Calculated properties

formula & symmetry & theory & remark & result \\
\hline
Zn$_4$NiCa & P$\bar{6}$m2 & HSE06 & doubtful: it includes the strain energy of another functional's geometry & formation energy per atom -0.2 eV/atom \\
GaAlNAs & R3m & r2SCAN & - & average DOS within approximately ±0.2 eV of the Fermi level 0.100 states/eV per atom; isotropically averaged Drude plasma energy 1.843 eV; in-plane Drude plasma frequency 1.958 eV; c-axis unscreened plasma energy 1.587 eV; orientation-averaged ρλ product 68.56 10⁻¹⁶ Ω m²; (ρλ)_ab 57.50 10⁻¹⁶ Ω m² \\